Y2AgZn3Ga4 (P-4m2)
functional: r2SCAN meta-GGA
plasma frequency: 4.99 eV
Fermi velocity vF (rms): 7.52 ×10⁵ m/s
ρ0λ product: 15.7 ×10⁻¹⁶ Ω m²
lowest Drude plasma frequency: 4.71 eV
maximum plasma frequency: 5.12 eV
best-axis ρλ: 14.8 ×10⁻¹⁶ Ω m²

La4B4Cl5 (#12)
functional: r2SCAN meta-GGA
C44: 18.6 GPa
C55: 22.5 GPa
C66: 8.7 GPa
C15: 5.2 GPa
C25: -7.5 GPa
C35: 16.1 GPa

Rb2InSb2 (#12)
functional: r²SCAN+rVV10
cell volume per atom: 37.3 A^3/atom

NiRh7 (#225)
functional: r2SCAN meta-GGA
incompressibility: 267 GPa

TlCuScCl6 (#5)
functional: HSE06 hybrid DFT
calculated energy gap: 2.32 eV

Sc12Ni6Si (#204)
functional: r2SCAN meta-GGA
Sc 3d contribution to N(EF) in states per eV per Sc atom: 1.29
Ni 3d contribution to N(EF) in states per eV per Ni atom: 0.45
Si 3p contribution to N(EF) in states per eV per Si atom: 0.25

CuGaAl4 (#12)
functional: r2SCAN meta-GGA
spectral width of the hyperbolic regime: 0.00 eV
mean interband ε″ (800–2500 nm): 70

BaV2F12 (#5)
functional: r²SCAN+rVV10
conduction-band mass along the layers: 31 m_0
electron effective mass for density of states calculations: 22 m_0
conduction band effective density of states Nc at 300 K: 2.5e+21 cm⁻³
ΔE to next CB: 0.00 eV
hole effective mass mh*: 20 m_0
in-plane hole mass: 13 m_0

LiGd2Ru (#225)
functional: r2SCAN meta-GGA
shortest Gd–Ru distance: 3.03 angstrom
shortest Li–Gd distance: 3.03 angstrom

Rb2Zr3OF12 (#166)
functional: r²SCAN shifted to the HSE06 gap
E_onset (direct absorption, α = 1/μm): 7.55 eV
calculated onset–gap separation (E_onset − E_gap): 0.00 eV
E_onset (direct absorption, α = 10/μm): 7.55 eV
α_dir(589 nm): 0.00 per μm
ideal solar conversion efficiency of a 0.5 micron thick PV cell without phonon-assisted absorption: 0.0 %

Hf2ZrB6 (P6/mmm)
functional: r2SCAN meta-GGA
shortest B–B distance: 1.80 angstrom
shortest Hf–B distance: 2.52 angstrom
shortest Zr–B distance: 2.53 angstrom

Ta4CoGe (P4/mcc)
functional: r2SCAN meta-GGA
cell volume per atom: 16.1 A^3/atom